Simulation summary

Calculations on the RbHgSbSe3 (001) surface (P21/c, No. 14) (8.4 Å film) with HSE06 yield a theoretical minimum direct band gap of 2.450 eV.
With r2SCAN, we obtain for TaTe2Br2 (C2/m, No. 12) (remark: doubtful: it includes the strain energy of another functional's geometry) a formation energy from the elements of -0.64 eV per atom.
With PBEsol, we obtain for the (010) surface of Pd3Sb2 (Ibam) (5.4 Å film) an E_surf of 0.75 J m⁻².
Calculations on a neutral O interstitial in K3TiTa2O9 (P-3m1) (30-atom cell) with AM05 yield a DOS near EF (about ±0.4 eV) of 0.254 states/eV per atom.
Calculations on a substitutional tantalum impurity at the zirconium site (Ta_Zr) in β-ZrMo2O8 (1 in 4) with r2SCAN yield a M_tot per cell of 1 μB and a largest single-site spin moment (m_max) of 0.188 μB.
With r2SCAN, we obtain for the Y3Pt2Ni (100) surface (P21/m, No. 11) (10.9 Å film) a DOS near EF (about ±0.2 eV) of 0.685 states/eV per atom.
With SCAN, we obtain for La2Y3Bi4Sb (Imm2, No. 44) a DOS near EF (about ±0.4 eV) of 0.158 states/eV per atom.
Calculations on the NiCuAl2 (110) surface (Fm-3m, No. 225) (10.3 Å film) with r2SCAN yield a DOS near EF (about ±0.2 eV) of 0.360 states/eV per atom.